Calculated properties

crystal	space group	system	functional	result
NbVMo6	P4/mmm	Ti substituting for Mo (site 2 of 3), 1 in 24	PBEsol	ΔE_sub -0.27 eV
Ca2NiSn2	C2/m, No. 12	Ni_Sn⁰ defect (9-fold site), 30-atom cell, from the pure elements	PBEsol	E_f 1.78 eV
Y2C3N6	P-1	Rh substituting for Y, 1 in 6	SG4	ΔE_sub 7.82 eV
LiAuH2	R-3m, No. 166	(11-20) slab, 7.8 Å film	HSE12	calculated band gap Eg 2.09 eV
TiCoP	Pnma, No. 62	(001) slab, 10.2 Å film	LDA	work function 3.84 eV
hexagonal lanthanum oxide	-	Er_La defect, 1 in 18	PBEsol	a 3.893 Å; unit-cell parameter c 6.020 Å; ⟨d⟩ from the doped site to its 7 NNs 2.416 Å; atomic volume change ΔΩ/Ω0 -1.007 %
PdNi6	R-3m, No. 166	(11-20) slab, 5.0 Å film	PBEsol	N(E) within ~0.2 eV of EF 1.962 states/eV per atom; spin polarisation near the Fermi level -82.58 %; maximum atom-resolved spin moment 0.848 Bohr magnetons
MoP	P3m1	Na substituting for Mo, 1 in 18	r²SCAN+SOC	N(E) within ~0.4 eV of EF 0.374 states/eV per atom